Task: estimate the PBEsol result for a (010)-oriented surface of Ba3MgGe2 in Ibam, No. 72 (film 15.3 angstroms in thickness).
Answer: IP 2.0 eV

Q: What does HSE06 give for the (001) surface of FeGeO3 clinopyroxene in C2/c (10.0 Å film)?
A: The IP is 5.9 eV.

Task: estimate the mTASK result for a (010)-oriented surface of Cd3Se2Te in Cc, No. 9 (film 3.8 angstroms in thickness).
Answer: IP 5.6 eV

Task: estimate the HISS result for the (110) surface of Ga2PSb in I-42d (16.3 Å film).
Answer: IP 5.5 eV